Computed values

Within HSE06 on r2SCAN geometries, a Zn atom (bonded to 4 O; 2.53 Å from the defect) at interstitial H (charge +1; as a hydroxyl; nearest metals Ga at 2.3 Å, In at 2.5 Å, Zn at 2.5 Å, In at 2.8 Å and In at 3.4 Å) in amorphous InGaZnO4 (remark: such values missed their lab check; a learned potential made the glass; includes a lasting rearrangement of the glass) is found to have a nuclear quadrupole coupling constant C_Q of ⁶⁷Zn of -13.8 MHz.

A Zn atom (bonded to 5 O at 2.01 to 2.11 Å) in Ga-Zn-O in the amorphous phase (Ga:Zn at. ratio 1:5) (defect-free, melt-quenched sample 3) was studied in HSE06 on r2SCAN geometries (remark: such values missed their lab check; a learned potential made the glass), where its nuclear quadrupole coupling constant C_Q of ⁶⁷Zn equals 13.8 MHz.

A Zn atom (bonded to 5 O; 2.83 Å from the defect) at interstitial H (charge -1; as a hydroxyl; nearest metals In at 2.5 Å, In at 2.5 Å, Zn at 2.5 Å, In at 2.6 Å and In at 2.7 Å) in amorphous mixed oxide of indium, gallium and zinc in the atomic proportions 5:1:3 was studied in r2SCAN meta-GGA (remark: such values missed their lab check; a learned potential made the glass; it may ionize in a larger cell; metals trap two of the electrons, and in HSE06 such forms are almost never as stable as charge +1; includes a lasting rearrangement of the glass), where its nuclear quadrupole coupling constant C_Q of ⁶⁷Zn equals 6.7 MHz and its η (EFG) equals 0.76.

Within HSE06 on r2SCAN geometries, a Zn atom (neighbours O at 2.06, 2.08, 2.10 and 2.12 Å; H at 1.72 Å; nearest metal Zn at 2.93 Å; 1.72 Å from the defect) at an O vacancy with one H 2.9 Å away (charge -1; as H on metal; the missing O was bonded to 4 Zn; the metals nearest to the vacant site are Zn at 1.5 Å, Zn at 1.6 Å, Zn at 1.8 Å, Zn at 2.3 Å and Zn at 3.2 Å) in In-Zn-O in the amorphous phase (In:Zn at. ratio 1:2) (remark: such values missed their lab check; a learned potential made the glass; it may ionize in a larger cell; metals trap two of the electrons, and in HSE06 such forms are almost never as stable as charge +1) is found to have a nuclear quadrupole coupling constant C_Q of ⁶⁷Zn of -12.9 MHz and a η (EFG) of 0.28.

A Zn atom (bonded to 3 O and 1 H; to 4 O without the defect; 1.82 Å from the defect) at an O vacancy holding one H (charge +1; as H on metal; the missing O was bonded to 2 Ga and 1 Zn; nearest metals Zn at 1.9 Å, Ga at 2.0 Å, Ga at 2.4 Å, Zn at 3.2 Å and Ga at 3.3 Å) in Ga-Zn-O in the amorphous phase (Ga:Zn at. ratio 1:2) was studied in r2SCAN meta-GGA (remark: such values missed their lab check; a learned potential made the glass), where its nuclear quadrupole coupling constant C_Q of ⁶⁷Zn equals -25.4 MHz and its η (EFG) equals 0.42.

A Zn atom (bonded to 3 O and 1 H; to 4 O without the defect; 1.90 Å from the defect) at an O vacancy holding one H (charge -1; as H on metal; the missing O was bonded to 2 Ga and 2 Zn; nearest metals Ga at 1.1 Å, Ga at 1.7 Å, Zn at 2.3 Å, Zn at 2.4 Å and Zn at 3.5 Å) in Ga-Zn-O in the amorphous phase (Ga:Zn at. ratio 1:1) was studied in r2SCAN meta-GGA (remark: such values missed their lab check; a learned potential made the glass; metals trap two of the electrons), where its nuclear quadrupole coupling constant C_Q of ⁶⁷Zn equals 38.8 MHz and its η (EFG) equals 0.79.

A Zn atom (bonded to 4 O; 2.73 Å from the defect) at interstitial H (charge +1; as a hydroxyl; nearest metals Ga at 2.2 Å, Zn at 2.3 Å, Zn at 2.3 Å, Zn at 2.7 Å and Zn at 2.8 Å) in amorphous mixed oxide of indium, gallium and zinc in the atomic proportions 1:3:6 was studied in r2SCAN meta-GGA (remark: such values missed their lab check; a learned potential made the glass; includes a lasting rearrangement of the glass), where its nuclear quadrupole coupling constant C_Q of ⁶⁷Zn equals 23.7 MHz and its η (EFG) equals 0.66.

A Zn atom (bonded to 5 O at 2.03 to 2.12 Å) in amorphous In-Zn oxide (In:Zn = 1:3) (defect-free, quenched sample 5) was studied in r2SCAN meta-GGA (remark: such values missed their lab check; a learned potential made the glass), where its nuclear quadrupole coupling constant C_Q of ⁶⁷Zn equals 19.0 MHz and its η (EFG) equals 0.10.

Within HSE06 on r2SCAN geometries, a Zn atom (bonded to 5 O; to 4 O without the defect; 3.68 Å from the defect) at an O vacancy with one H 3.6 Å away (charge -1; as H on metal; the missing O was bonded to 2 In and 1 Zn; the metals nearest to the vacant site are In at 1.6 Å, In at 2.1 Å, In at 2.2 Å, Zn at 2.6 Å and Zn at 3.1 Å) in amorphous mixed oxide of indium, gallium and zinc in the atomic proportions 3:1:1 (remark: such values missed their lab check; a learned potential made the glass; it may ionize in a larger cell; metals trap two of the electrons, and in HSE06 such forms are almost never as stable as charge +1) is found to have a nuclear quadrupole coupling constant C_Q of ⁶⁷Zn of -16.0 MHz.

Within HSE06 on r2SCAN geometries, a Zn atom (bonded to 5 O; 3.23 Å from the defect) at interstitial H (charge -1; as a hydroxyl; nearest metals Ga at 2.5 Å, Ga at 2.5 Å, Ga at 2.5 Å, Zn at 2.6 Å and Ga at 3.2 Å) in Ga-Zn-O in the amorphous phase (Ga:Zn at. ratio 5:1) (remark: such values missed their lab check; a learned potential made the glass; metals trap two of the electrons) is found to have a nuclear quadrupole coupling constant C_Q of ⁶⁷Zn of 21.9 MHz.

Within r2SCAN meta-GGA, a Zn atom (bonded to 4 O at 1.95 to 2.08 Å) in amorphous mixed oxide of indium, gallium and zinc in the atomic proportions 1:4:1 (defect-free, melt-quenched sample 3) (remark: such values missed their lab check; a learned potential made the glass; the sign means little, as η is near 1) is found to have a nuclear quadrupole coupling constant C_Q of ⁶⁷Zn of 20.9 MHz and a η (EFG) of 0.94.

A Zn atom (neighbours O at 1.97, 1.99 and 2.08 Å; H at 1.60 Å; nearest metal Zn at 2.88 Å; 1.6 Å from the defect) at an O vacancy holding one H (charge -1; as H on metal; the missing O was bonded to 1 In and 2 Zn; nearest metals Zn at 1.7 Å, Zn at 1.9 Å, In at 2.3 Å, Ga at 3.3 Å and Ga at 3.7 Å) in amorphous mixed oxide of indium, gallium and zinc in the atomic proportions 1:2:1 was studied in HSE06 on r2SCAN geometries (remark: such values missed their lab check; a learned potential made the glass; metals trap two of the electrons, and in HSE06 such forms are almost never as stable as charge +1), where its nuclear quadrupole coupling constant C_Q of ⁶⁷Zn equals -22.0 MHz and its η (EFG) equals 0.83.